Simulation summary

r²SCAN gives Pd3Cu2B (space group Cmmm) a field gradient Vzz (Cu) of 1.00 ×10²¹ V/m², a field gradient's asymmetry (Cu) of 0.59, a quadrupole coupling size (Cu) of 5.32 MHz, a highest NQR line (Cu) of 2.81 MHz, a field gradient Vzz (B) of -0.41 ×10²¹ V/m² and a field gradient's asymmetry (B) of 0.78.